First-principles data

When MgHg₂ZnTe₄ (space group I4̄, #82) is calculated with r2SCAN+rVV10, the highest principal lattice thermal conductivity (LTC) at 300 K from an r2SCAN phonon BTE calculation is 0.85 W/m-K. When InGa7As8 (space group F-43m) is calculated with r2SCAN+rVV10, the highest principal lattice thermal conductivity (LTC) at 300 K from an r2SCAN phonon BTE calculation is 25.20 W/m-K and the relative increase in κ_ph at T = 300 K with all elements monoisotopic (r²SCAN including dispersion forces) is 1.15 %. We ran r2SCAN+rVV10 on ErSiO (space group R3̄m, #166) and found that its highest principal lattice thermal conductivity (LTC) at 300 K from an r2SCAN phonon BTE calculation is 19.05 W/m-K. When Ruddlesden-Popper Ba₂SnO₄ (space group I4/mmm, #139) is calculated with r2SCAN, the highest principal lattice thermal conductivity (LTC) at 300 K from an r2SCAN phonon BTE calculation is 6.66 W/m-K. When Ga₃AlO₆ (space group P1̄, #2) (temperature: 300, grain: 3) is calculated with r2SCAN, the highest principal lattice thermal conductivity (LTC) at 300 K from an r2SCAN phonon BTE calculation is 17.46 W/m-K, the κ_L (avg., isotopically pure, 300 K, r2SCAN-BTE) is 15.87 W/m-K, the 4-phonon to total scattering rate ratio for heat-carrying modes (phonon BTE, r2SCAN, 300 K) is 3.0 %, the Λ_50 at 300 K (phonon BTE, r2SCAN) is 101.3 nm, the lattice contribution to the thermal conductivity along a at 300 K (Boltzmann transport, r2SCAN functional) is 17.33 W/m-K and the BTE-calculated b-direction phonon thermal conductivity κ_ph at 300 K in r2SCAN is 13.85 W/m-K. We ran r2SCAN+rVV10 on Cu₂InAlTe₄ (space group I4̄, #82) and found that its highest principal lattice thermal conductivity (LTC) at 300 K from an r2SCAN phonon BTE calculation is 8.49 W/m-K. When Ca₄ZnO₅ (space group R3̄m, #166) (temperature: 300) is calculated with r2SCAN, the highest principal lattice thermal conductivity (LTC) at 300 K from an r2SCAN phonon BTE calculation is 3.52 W/m-K, the κ_L (avg., isotopically pure, 300 K, r2SCAN-BTE) is 2.87 W/m-K, the 4-phonon to total scattering rate ratio for heat-carrying modes (phonon BTE, r2SCAN, 300 K) is 24.0 %, the Λ_50 at 300 K (phonon BTE, r2SCAN) is 2.1 nm, the lattice contribution to the thermal conductivity along a at 300 K (Boltzmann transport, r2SCAN functional) is 3.52 W/m-K and the BTE-calculated b-direction phonon thermal conductivity κ_ph at 300 K in r2SCAN is 3.52 W/m-K. When NbBr₂Cl₂ (space group Immm, #71) is calculated with r2SCAN+rVV10, the highest principal lattice thermal conductivity (LTC) at 300 K from an r2SCAN phonon BTE calculation is 4.58 W/m-K. We ran r2SCAN+rVV10 on ScInS3 (space group Cmc21) and found that its highest principal lattice thermal conductivity (LTC) at 300 K from an r2SCAN phonon BTE calculation is 8.15 W/m-K. When Mg2Zn3SeS4 (space group I-4m2) is calculated with r2SCAN+rVV10, the highest principal lattice thermal conductivity (LTC) at 300 K from an r2SCAN phonon BTE calculation is 15.51 W/m-K. When CaCd₂Se₃ (space group Imm2, #44) is calculated with r2SCAN+rVV10, the highest principal lattice thermal conductivity (LTC) at 300 K from an r2SCAN phonon BTE calculation is 2.92 W/m-K. We ran r2SCAN+rVV10 on In5P3S3 (space group Pmm2) and found that its highest principal lattice thermal conductivity (LTC) at 300 K from an r2SCAN phonon BTE calculation is 8.42 W/m-K. When CuPdSbS₃ (space group P2₁2₁2₁, #19) is calculated with r2SCAN, the highest principal lattice thermal conductivity (LTC) at 300 K from an r2SCAN phonon BTE calculation is 4.32 W/m-K. We ran r2SCAN on pyrochlore Er₂Sn₂O₇ and found that its highest principal lattice thermal conductivity (LTC) at 300 K from an r2SCAN phonon BTE calculation is 3.13 W/m-K. We ran r2SCAN on scheelite-type SrMoO4 (space group I41/a) and found that its highest principal lattice thermal conductivity (LTC) at 300 K from an r2SCAN phonon BTE calculation is 3.88 W/m-K and its ratio of polycrystalline to single-crystal lattice thermal conductivity for 50 nm grains at 300 K in r2SCAN is 70.5 %. We ran r2SCAN on Sc₂WO₆ (space group P4₂/mnm, #136) and found that its highest principal lattice thermal conductivity (LTC) at 300 K from an r2SCAN phonon BTE calculation is 10.42 W/m-K. When β-Ca₃N₂ is calculated with r2SCAN, the highest principal lattice thermal conductivity (LTC) at 300 K from an r2SCAN phonon BTE calculation is 8.26 W/m-K. We ran r2SCAN on BaSi4O9 (space group P-6c2) and found that its highest principal lattice thermal conductivity (LTC) at 300 K from an r2SCAN phonon BTE calculation is 8.90 W/m-K. We ran r2SCAN on Ti₃WN₆ (space group Cmc2₁, #36) and found that its highest principal lattice thermal conductivity (LTC) at 300 K from an r2SCAN phonon BTE calculation is 6.48 W/m-K. We ran r2SCAN+rVV10 on YScSe₃ (space group Cmcm, #63) and found that its highest principal lattice thermal conductivity (LTC) at 300 K from an r2SCAN phonon BTE calculation is 3.54 W/m-K. We ran r2SCAN on Y4Hf3O12 (space group P-1) and found that its highest principal lattice thermal conductivity (LTC) at 300 K from an r2SCAN phonon BTE calculation is 7.71 W/m-K. When Mo₂O₃ (space group P4/mbm, #127) (temperature: 300, grain: 20) is calculated with r2SCAN+rVV10 (remark: without scattering by electrons; metallic, and in good metals electrons carry most of the heat; the lattice part leaves out scattering by electrons, so may be too high), the highest principal lattice thermal conductivity (LTC) at 300 K from an r2SCAN phonon BTE calculation is 22.24 W/m-K, the κ_L (avg., isotopically pure, 300 K, r2SCAN-BTE) is 14.63 W/m-K, the lattice contribution to the thermal conductivity along a at 300 K (Boltzmann transport, r2SCAN functional) is 10.10 W/m-K, the BTE-calculated b-direction phonon thermal conductivity κ_ph at 300 K in r2SCAN is 10.10 W/m-K and the lattice thermal conductivity along the c axis at 300 K (BTE, r2SCAN) is 22.24 W/m-K. When InGa2N3 (space group Cmc21) is calculated with r2SCAN, the highest principal lattice thermal conductivity (LTC) at 300 K from an r2SCAN phonon BTE calculation is 68.96 W/m-K. We ran r2SCAN+rVV10 on Ga7AlSb8 (space group F-43m) and found that its highest principal lattice thermal conductivity (LTC) at 300 K from an r2SCAN phonon BTE calculation is 35.47 W/m-K.